DFT results

Crystal & Symmetry & Functional & Result \\
\hline
CsMo$_3$O$_8$ & P-3m1 & HSE & calculated least direct gap 2.40 eV \\
AgBr$_6$Fr$_2$In & Fm-3m & HSE & calculated least direct gap 1.30 eV; calculated band gap with spin-orbit coupling 1.27 eV; calculated least direct gap with spin-orbit coupling 1.27 eV \\
ClCsO$_6$Sb$_4$ & P6/mmm & HSE & calculated least direct gap 4.03 eV; calculated band gap with spin-orbit coupling 3.93 eV; calculated least direct gap with spin-orbit coupling 4.04 eV \\
Cl$_5$HNa$_6$ & C2/m & r²SCAN & calculated least direct gap 5.54 eV \\